First-principles data

formula & system & theory & remark & result \\
\hline
pristine Co(0001) & reaction Ru(EtCp)2 → Ru(EtCp)* + EtCp* (Ru(EtCp)2 = bis(ethylcyclopentadienyl)ruthenium) at a full inhibitor layer of aniline (bound by aniline → C6H6N* + ½ H2; 2.0 per nm²), cell footprint 1.47 nm², gas pressure set to 10 Pa & transition-state theory on optB88-vdW//r2SCAN+rVV10 & not checked against measurements; from a constrained structure, not a true saddle; the inhibitors move aside, over an unknown barrier; the product can fall back, so it assumes a further step that takes 1 s; with estimated vibrations & log10 of the site-normalised net rate (s⁻¹) at 150 °C, parallel reactions not considered -8.7; log10 of the site-normalised net rate (s⁻¹) at 250 °C, parallel reactions not considered -8.9; log10 of the site-normalised net rate (s⁻¹) at 350 °C, parallel reactions not considered -9.5 \\
a-SiO$_2$ with a surface OH coverage of 4.1 per nm² & reaction MoF6 → MoF5* + F* at a full inhibitor layer of (dimethylamino)trimethylsilane (bound by SiMe3(NMe2) + H* → SiC3H9* + C2H7N; 2.8 per nm²), cell footprint 1.45 nm², gas pressure set to 10 Pa & transition-state theory on r2SCAN+rVV10 & not checked against measurements; from a constrained structure, not a true saddle; includes a rearrangement of the surface; one patch of a glass that a learned potential made; the product can fall back, so it assumes a further step that takes 1 s; the slab has a lower form; with estimated vibrations & log10 of the site-normalised net rate (s⁻¹) at 250 °C, parallel reactions not considered -15.0; log10 of the site-normalised net rate (s⁻¹) at 400 °C, parallel reactions not considered -14.4; log10 of the site-normalised net rate (s⁻¹) at 550 °C, parallel reactions not considered -14.0 \\
bare TiN(100) surface & reaction Hf(NMe2)4 → C8H23HfN4* + H* (by C-H scission, on the surface's metal atoms; Hf(NMe2)4 = tetrakis(dimethylamido)hafnium) at a full inhibitor layer of butylphosphonic acid (bound by BuPO3H2 → PC4H10O3* + ½ H2; 5.6 per nm²), cell footprint 1.78 nm², gas pressure set to 10 Pa & transition-state theory on rev-vdW-DF2//r2SCAN+rVV10 & not checked against measurements; a surface atom is drawn up, over an unknown barrier; from a constrained structure, not a true saddle; its electronic state is in doubt; the final products' energy is unknown; with estimated vibrations & log10 of the site-normalised net rate (s⁻¹) at 150 °C, parallel reactions not considered -117.9; log10 of the site-normalised net rate (s⁻¹) at 250 °C, parallel reactions not considered -96.8; log10 of the site-normalised net rate (s⁻¹) at 350 °C, parallel reactions not considered -82.5 \\
pristine Ru(0001) & reaction MoO2Cl2 → MoO2Cl* + Cl* at a full inhibitor layer of bis(dimethylamino)dimethylsilane (bound by SiMe2(NMe2)2 → SiC6H17N2* + ½ H2; 1.9 per nm²), less one molecule per cell,, cell footprint 1.57 nm², gas pressure set to 10 Pa & transition-state theory on rev-vdW-DF2//r2SCAN+rVV10 & not checked against measurements; an upper limit; with estimated vibrations & log10 of the site-normalised net rate (s⁻¹) at 250 °C, parallel reactions not considered 4.2; log10 of the site-normalised net rate (s⁻¹) at 400 °C, parallel reactions not considered 4.2; log10 of the site-normalised net rate (s⁻¹) at 550 °C, parallel reactions not considered 4.1 \\
pristine Mo(110) & reaction MoO2Cl2 → MoOCl2* + O* at a full inhibitor layer of CF3COOH (bound by CF3COOH → C2OF3* + O* + ½ H2; 3.9 per nm²), cell footprint 1.54 nm², gas pressure set to 10 Pa & transition-state theory on optB88-vdW//r2SCAN+rVV10 & not checked against measurements; its electronic state is in doubt; the product can fall back, so it assumes a further step that takes 1 s; with estimated vibrations & log10 of the site-normalised net rate (s⁻¹) at 250 °C, parallel reactions not considered -2.3; log10 of the site-normalised net rate (s⁻¹) at 400 °C, parallel reactions not considered -4.5; log10 of the site-normalised net rate (s⁻¹) at 550 °C, parallel reactions not considered -6.3 \\
a-HfO$_2$ with a surface OH coverage of 6.7 per nm² & reaction O-H* + Hf(NMe2)4 → O-Hf(NMe2)3* + HNMe2 (Hf(NMe2)4 = tetrakis(dimethylamido)hafnium) at a full inhibitor layer of pivalic acid (bound by tBuCOOH + OH* → C5H9O2* + H2O; 3.3 per nm²), less one molecule per cell,, cell footprint 1.19 nm², gas pressure set to 10 Pa & transition-state theory on optB88-vdW//r2SCAN+rVV10 & not checked against measurements; one patch of a glass that a learned potential made; with estimated vibrations & log10 of the site-normalised net rate (s⁻¹) at 150 °C, parallel reactions not considered -3.5; log10 of the site-normalised net rate (s⁻¹) at 250 °C, parallel reactions not considered -4.0; log10 of the site-normalised net rate (s⁻¹) at 350 °C, parallel reactions not considered -4.5 \\
hydroxylated m-ZrO$_2$(-111) surface (4.5 bridging OH/nm²) & reaction [C4H8O]H* + MoO2Cl2 → [C4H8O]MoOCl2(OH)* at a full inhibitor layer of butanal (bound by butanal + H* → C4H9O*; 3.0 per nm²), less one molecule per cell,, cell footprint 1.33 nm², gas pressure set to 10 Pa & transition-state theory on r2SCAN+rVV10 & not checked against measurements; the product can fall back, so it assumes a further step that takes 1 s; with estimated vibrations & log10 of the site-normalised net rate (s⁻¹) at 250 °C, parallel reactions not considered -19.5; log10 of the site-normalised net rate (s⁻¹) at 400 °C, parallel reactions not considered -15.2; log10 of the site-normalised net rate (s⁻¹) at 550 °C, parallel reactions not considered -13.8 \\
amorphous TiO2 with 4.1 OH per nm² & reaction C4H9S* → C4H8 + S* + H* at a full inhibitor layer of butanethiol (bound by BuSH + OH* → C4H9S* + H2O; 2.7 per nm²), 1.46 nm² cell & transition-state theory on optB88-vdW//r2SCAN+rVV10 & r2SCAN+rVV10 missed its lab check on layers' densities and losses; one patch of a glass that a learned potential made; other bonds change too; the loss may only thin the layer; with estimated vibrations & log10 of the site-normalised net rate (s⁻¹) at 150 °C, parallel reactions not considered -9.7; log10 of the site-normalised net rate (s⁻¹) at 250 °C, parallel reactions not considered -5.4; log10 of the site-normalised net rate (s⁻¹) at 350 °C, parallel reactions not considered -2.5; log10 of the site-normalised net rate (s⁻¹) at 450 °C, parallel reactions not considered -0.4 \\
Si0.5Ge0.5(100)-(2×1), with one H on each dimer atom & reaction Ge-H* + SiHCl3 → Ge-SiHCl2* + HCl, 1.22 nm² cell, gas at 10 Pa & transition-state theory on optB88-vdW//r2SCAN+rVV10 & r2SCAN+rVV10 missed its lab check on sticking probabilities; an upper limit; one random arrangement of the alloy; other bonds change too; with estimated vibrations & log10 of the site-normalised net rate (s⁻¹) at 150 °C, parallel reactions not considered -14.0; log10 of the site-normalised net rate (s⁻¹) at 250 °C, parallel reactions not considered -11.3; log10 of the site-normalised net rate (s⁻¹) at 350 °C, parallel reactions not considered -9.4; log10 of the site-normalised net rate (s⁻¹) at 450 °C, parallel reactions not considered -8.0 \\
pristine W(110) & reaction [S]* + SiH(NMe2)3 → NMe2* + [S]SiH(NMe2)2* (SiH(NMe2)3 = tris(dimethylamino)silane) at a full inhibitor layer of butanethiol (bound by BuSH → C4H9* + S* + ½ H2; 2.7 per nm²), cell footprint 1.48 nm², gas pressure set to 10 Pa & transition-state theory on optB88-vdW//r2SCAN+rVV10 & not checked against measurements; an unconfirmed saddle; the product can fall back, so it assumes a further step that takes 1 s; the separated products may be too high; with estimated vibrations & log10 of the site-normalised net rate (s⁻¹) at 150 °C, parallel reactions not considered -26.5; log10 of the site-normalised net rate (s⁻¹) at 250 °C, parallel reactions not considered -23.6; log10 of the site-normalised net rate (s⁻¹) at 350 °C, parallel reactions not considered -22.6 \\
a-Al$_2$O$_3$ with a surface OH coverage of 7.2 per nm² & reaction Mo(CO)6 → Mo(CO)5* + CO at a full inhibitor layer of 2,2,6,6-tetramethyl-3,5-heptanedione (enol) (bound by Hthd + OH* → C11H19O2* + H2O; 1.8 per nm²), less one molecule per cell,, cell footprint 1.11 nm², gas pressure set to 10 Pa & transition-state theory on optB88-vdW//r2SCAN+rVV10 & not checked against measurements; one patch of a glass that a learned potential made; the slab has a lower form; with estimated vibrations & log10 of the site-normalised net rate (s⁻¹) at 150 °C, parallel reactions not considered -3.8; log10 of the site-normalised net rate (s⁻¹) at 250 °C, parallel reactions not considered -3.2; log10 of the site-normalised net rate (s⁻¹) at 350 °C, parallel reactions not considered -2.8 \\
a-Ta$_2$O$_5$ with a surface OH coverage of 4.7 per nm² & reaction [C5H7O2]* + Ru(EtCp)2 → EtCp* + [C5H7O2]Ru(EtCp)* (Ru(EtCp)2 = bis(ethylcyclopentadienyl)ruthenium) at a full inhibitor layer of acetylacetone (enol) (bound by Hacac + OH* → C5H7O2* + H2O; 3.1 per nm²), less one molecule per cell,, cell footprint 1.27 nm², gas pressure set to 10 Pa & transition-state theory on r2SCAN+rVV10 & not checked against measurements; a lower path may exist; from a constrained structure, not a true saddle; one patch of a glass that a learned potential made; the constraint may raise the top; the product can fall back, so it assumes a further step that takes 1 s; the slab has a lower form; with estimated vibrations & log10 of the site-normalised net rate (s⁻¹) at 150 °C, parallel reactions not considered -42.1; log10 of the site-normalised net rate (s⁻¹) at 250 °C, parallel reactions not considered -34.6; log10 of the site-normalised net rate (s⁻¹) at 350 °C, parallel reactions not considered -31.1 \\
amorphous Si$_2$N$_2$O surface model with NH$_2$, OH and NH groups at respective areal densities of 1.7, 3.4 and 3.4 nm⁻² & reaction O-H* + Si2H6 → O-SiH3* + SiH4, cell footprint 1.18 nm², gas pressure set to 10 Pa & transition-state theory on HSE06-D3(BJ)//r2SCAN+rVV10 & r2SCAN+rVV10 missed its lab check on sticking probabilities; its edge-sharing tetrahedra may be unusually reactive; one patch of a glass that a learned potential made; the slab has a lower form; with estimated vibrations & log10 of the site-normalised net rate (s⁻¹) at 150 °C, parallel reactions not considered -12.8; log10 of the site-normalised net rate (s⁻¹) at 250 °C, parallel reactions not considered -10.3; log10 of the site-normalised net rate (s⁻¹) at 350 °C, parallel reactions not considered -8.7; log10 of the site-normalised net rate (s⁻¹) at 450 °C, parallel reactions not considered -7.4 \\
amorphous MoO3 with 4.1 OH per nm² (a model of molybdenum's native oxide) & reaction Ru(EtCp)2 → C14H17Ru* + H* (by C-H scission; Ru(EtCp)2 = bis(ethylcyclopentadienyl)ruthenium), 1.46 nm² cell, gas at 10 Pa & transition-state theory on HSE06-D3(BJ)//r2SCAN+rVV10 & r2SCAN+rVV10 missed its lab check on sticking probabilities; a by-product's leaving isn't counted; a lower path may exist; an electron probably moves on adsorption; its electronic state is in doubt; one patch of a glass that a learned potential made; the adsorbed molecule is an ion; the product can fall back, so it assumes a further step that takes 1 s; with estimated vibrations & log10 of the site-normalised net rate (s⁻¹) at 150 °C, parallel reactions not considered -6.8; log10 of the site-normalised net rate (s⁻¹) at 250 °C, parallel reactions not considered -3.2; log10 of the site-normalised net rate (s⁻¹) at 350 °C, parallel reactions not considered -1.4; log10 of the site-normalised net rate (s⁻¹) at 450 °C, parallel reactions not considered -1.7 \\
a-Si$_3$N$_4$ with 4.3 NH$_2$/nm² and 4.3 NH/nm² & reaction [C8H17O3P]H* + MoCl5 → [C8H17O3P]MoCl4* + HCl at a full inhibitor layer of octylphosphonic acid (bound by OctPO3H2 + NH2* → PC8H18O3* + NH3; 4.3 per nm²), less one molecule per cell,, cell footprint 1.16 nm², gas pressure set to 10 Pa & transition-state theory on r2SCAN+rVV10 & not checked against measurements; a chelated product may be lower; an unconfirmed saddle; its edge-sharing tetrahedra may be unusually reactive; one patch of a glass that a learned potential made; the reference layer relaxed to a lower form; the separated products may be too high; the slab has a lower form; with estimated vibrations & log10 of the site-normalised net rate (s⁻¹) at 250 °C, parallel reactions not considered -5.5; log10 of the site-normalised net rate (s⁻¹) at 400 °C, parallel reactions not considered -4.5; log10 of the site-normalised net rate (s⁻¹) at 550 °C, parallel reactions not considered -3.8 \\
bare Si(100), with buckled dimers (p(2×2)) & reaction Si2H6 → SiH2(SiH3)* + H*, 1.18 nm² cell, gas at 10 Pa & transition-state theory on rev-vdW-DF2//r2SCAN+rVV10 & this method missed its lab check on sticking probabilities; a lower path may exist; the product can fall back, so it assumes a further step that takes 1 s & log10 of the site-normalised net rate (s⁻¹) at 150 °C, parallel reactions not considered 4.3; log10 of the site-normalised net rate (s⁻¹) at 250 °C, parallel reactions not considered 3.7; log10 of the site-normalised net rate (s⁻¹) at 350 °C, parallel reactions not considered 2.9; log10 of the site-normalised net rate (s⁻¹) at 450 °C, parallel reactions not considered 1.2 \\
pristine Pt(111) & reaction AcOH → C2H3O2* + H* (by C-H scission; AcOH = acetic acid), cell footprint 1.07 nm², gas pressure set to 10 Pa & transition-state theory on r2SCAN+rVV10 & this method missed its lab check on sticking probabilities; assumes that the H is carried off; its electronic state is in doubt; with estimated vibrations & log10 of the site-normalised net rate (s⁻¹) at 150 °C, parallel reactions not considered -0.7; log10 of the site-normalised net rate (s⁻¹) at 250 °C, parallel reactions not considered -0.6; log10 of the site-normalised net rate (s⁻¹) at 350 °C, parallel reactions not considered -0.4; log10 of the site-normalised net rate (s⁻¹) at 450 °C, parallel reactions not considered -0.3 \\
native copper oxide modeled as Cu$_2$O(100) with 5.6 bridging OH nm⁻² & reaction O-H* + Mo(MeCp)(CO)2(NO) → O-Mo(CO)2(NO)* + MeCpH (Mo(MeCp)(CO)2(NO) = dicarbonyl(methylcyclopentadienyl)(nitrosyl)molybdenum), cell footprint 1.43 nm², gas pressure set to 10 Pa & transition-state theory on HSE06-D3(BJ)//r2SCAN+rVV10 & r2SCAN+rVV10 missed its lab check on sticking probabilities & log10 of the site-normalised net rate (s⁻¹) at 150 °C, parallel reactions not considered -5.5; log10 of the site-normalised net rate (s⁻¹) at 250 °C, parallel reactions not considered -4.8; log10 of the site-normalised net rate (s⁻¹) at 350 °C, parallel reactions not considered -4.3; log10 of the site-normalised net rate (s⁻¹) at 450 °C, parallel reactions not considered -3.9 \\
model of the native oxide film on cobalt, wurtzite CoO(0001) with bridging OH at a surface density of 5.7 nm⁻² & reaction Ru(EtCp)2 → C14H17Ru* + H* (by C-H scission; Ru(EtCp)2 = bis(ethylcyclopentadienyl)ruthenium) at a full inhibitor layer of acetic acid (bound by AcOH + OH* → C2H3O2* + H2O; 5.7 per nm²), cell footprint 1.40 nm², gas pressure set to 10 Pa & transition-state theory on HSE06-D3(BJ)//r2SCAN+rVV10 & not checked against measurements; a higher saddle may lie on the way; the product can fall back, so it assumes a further step that takes 1 s; with estimated vibrations & log10 of the site-normalised net rate (s⁻¹) at 150 °C, parallel reactions not considered -40.0; log10 of the site-normalised net rate (s⁻¹) at 250 °C, parallel reactions not considered -35.1; log10 of the site-normalised net rate (s⁻¹) at 350 °C, parallel reactions not considered -31.8 \\
bare Cu(111) & reaction Hf(NMe2)4 → C8H23HfN4* + H* (by C-H scission; Hf(NMe2)4 = tetrakis(dimethylamido)hafnium) at a full inhibitor layer of 1,2,4-triazole (bound by triazole → C2H2N3* + ½ H2; 5.4 per nm²), 1.48 nm² cell, gas at 10 Pa & transition-state theory on rev-vdW-DF2//r2SCAN+rVV10 & not checked against measurements; assumes that the H is carried off; the inhibitors move aside, over an unknown barrier; with estimated vibrations & log10 of the site-normalised net rate (s⁻¹) at 150 °C, parallel reactions not considered -3.1; log10 of the site-normalised net rate (s⁻¹) at 250 °C, parallel reactions not considered -2.2; log10 of the site-normalised net rate (s⁻¹) at 350 °C, parallel reactions not considered -2.6 \\